Simulation summary

BiAl2Se4 (P4/nnc); r2SCAN+rVV10; rms atomic displacement of bismuth per Cartesian direction at 0 K: 0.037 angstrom; rms atomic displacement of aluminum per Cartesian direction at 0 K: 0.053 angstrom; rms atomic displacement of selenium per Cartesian direction at 0 K: 0.045 angstrom
LaSeO₃F (P-1); DFT (r2SCAN) (remark: without LO-TO splitting); highest-frequency Γ mode without LO–TO splitting: 843 cm-1
SrNaBO₃ (P2₁/c); DFT (r2SCAN); isochoric specific heat capacity (298 K): 0.630 kJ/(kg K)
iridium bismuth arsenide (IrBiAs) (P2₁/c); r2SCAN with spin–orbit coupling (remark: The undoped crystal's own electrons and holes change the coefficient by 10 μV/K or more up to 10¹⁸ per cm³ at 300 K, up to 10²⁰ at 600 K and up to 10²⁰ at 900 K, and the second set's often at heavier doping and lower temperature too. Those values hang on the gap, and on giving electrons and holes the same relaxation time. r2SCAN usually makes a gap too narrow. HSE06 gives these bands a gap of 0.35 eV); 300 K conductivity-to-relaxation-time ratio (undoped): 0.14 ×10¹⁸ per Ω m s; 600 K conductivity-to-relaxation-time ratio (undoped): 1.6 ×10¹⁸ per Ω m s; 900 K conductivity-to-relaxation-time ratio (undoped): 4.8 ×10¹⁸ per Ω m s
molybdenum oxide (MoO₂) (Fm-3m); r2SCAN+U; isochoric specific heat capacity (298 K): 0.411 kJ/(kg K)
Fe₂Ba₃O₅Te (P4/mmm), temperature: 300 K; DFT (r2SCAN); frequency at 50% cumulative lattice thermal conductivity for 100 nm grains: 73 cm-1; frequency at 90% cumulative lattice thermal conductivity for 100 nm grains: 297 cm-1
Zn₅Te₄Se (P3m1), holes in the valence band; r2SCAN with spin–orbit coupling (remark: The undoped crystal's own electrons and holes change the coefficient by 10 μV/K or more up to 10¹⁸ per cm³ at 900 K, and the second set's often at heavier doping and lower temperature too. Those values hang on the gap, and on giving electrons and holes the same relaxation time. r2SCAN usually makes a gap too narrow. HSE06 gives these bands a gap of 1.22 eV); Seebeck coefficient S at T = 600 K and doping concentration 1e+18 cm⁻³: 439 uV/K; Seebeck coefficient S at T = 600 K and doping concentration 1e+19 cm⁻³: 250 uV/K; Seebeck coefficient S at T = 600 K and doping concentration 1e+20 cm⁻³: 122 uV/K
strontium lanthanum tantalum nitride (SrLa₂Ta₂N₆) (I4/mmm); DFT (r2SCAN); hole Fröhlich coupling constant: 1.58; binding energy E_pol of a hole polaron: 96 meV; effective mass of the hole polaron: 1.4 mₑ; effective LO phonon energy ħω_LO: 63 meV